Calculated properties

trirutile-type NiTa2O6 was studied in r²SCAN+rVV10, where its theoretical least direct gap equals 2.76 eV.
Within r²SCAN, Ti2NbTl in Cmcm is found to have a formation energy of -0.05 eV per atom.
ZrSnO4 in Cmmm was studied in r²SCAN+rVV10, where its magnetic moment equals 0.00 μB per atom.
Na4RuO4 in I4/m was studied in r²SCAN (remark: the magnetic order is undecided), where its magnetic moment equals 0.00 μB per atom.
The lithium interstitial (Li_i) in Ga4SnO8 in C2/m was studied in the study of a defect (r²SCAN, against HSE06's band edges), where its defect's formation energy in mid-gap, under the growth that favours it equals -0.65 eV and its interstitial's formation energy in mid-gap, from its element equals -3.27 eV.
Within r²SCAN+rVV10, Na2PtSb2 in Cmmm is found to have a density of 6.10 g/cm³, a cohesive energy of 3.16 eV/atom and a states at Fermi level of 0.286 per eV per atom.
The (110) facet of ordered CaZr0.5Ti0.5GeO5 in P-1 was studied in r²SCAN+rVV10, where its semilocal electron affinity equals 3.74 eV and its semilocal ionisation energy equals 7.42 eV.
The helium interstitial (He_i) in Ba2La4CuPtO10 in Cmmm was studied in r²SCAN, where its binding energy of one added He atom equals -1.03 eV, its volume that one added He atom takes up equals 4.2 Å³ and its change of the cell's net moment with one He atom added equals 0.00 μB.